{"compound": "Hf", "space_group": "P63/mmc, No. 194", "system": "Co impurity", "method": "PBEsol on r²SCAN geometries", "remark": "the same calculation in r2SCAN missed its lab check; this route is in doubt", "equilibrium activation energy of diffusion as an interstitial, from its most stable site [eV]": 0.52}
{"compound": "CoSi2", "space_group": "Fm-3m, No. 225", "system": "Ni impurity, Δμi ≤ 0 and vacancy E_f ≥ 0 as the only bounds on the rich limits, no limits from other compounds", "method": "RPBE on r²SCAN geometries", "remark": "not checked against measurements", "equilibrium activation energy of diffusion as an interstitial, from its most stable site (Co-rich) [eV]": 2.63, "equilibrium activation energy of diffusion as an interstitial, from its most stable site (Si-rich) [eV]": 3.23}
{"compound": "TaSi2", "space_group": "P6222", "system": "dissolved Mo, rich limits set by the pure elements or spontaneous vacancies, ignoring other compounds", "method": "RPBE on r²SCAN geometries", "remark": "not checked against measurements", "equilibrium activation energy of diffusion as an interstitial, from its most stable site (Ta-rich) [eV]": 5.67, "equilibrium activation energy of diffusion as an interstitial, from its most stable site (Si-rich) [eV]": 7.01}
{"compound": "Ti2N", "space_group": "P42/mnm, No. 136", "system": "Ge impurity, Δμi ≤ 0 and vacancy E_f ≥ 0 as the only bounds on the rich limits, no limits from other compounds", "method": "r2SCAN", "remark": "not checked against measurements; a lower, disordered structure isn't counted; this route is in doubt", "equilibrium activation energy of diffusion as an interstitial, from its most stable site (Ti-rich) [eV]": 2.18, "equilibrium activation energy of diffusion as an interstitial, from its most stable site (N-rich) [eV]": 2.18}